{"formula": "single Co adatom on W-substituted Ta(110) (W in 1/4 of the top layer)", "xc": "r2SCAN+rVV10", "remark": "functionals disagree on its spin; the added element's arrangement is assumed", "adatom–Ta bond length (shortest) at the lowest-barrier diffusion transition state [Å]": 2.42, "vertical distance above the clean surface's outermost atom at the saddle of the minimum-barrier hop [Å]": 1.87, "atoms-in-molecules (AIM) charge at the saddle point of the minimum-barrier hop [e]": -0.39, "adatom spin moment magnitude (Hirshfeld) at the lowest-barrier hopping saddle point [μB]": 1.88}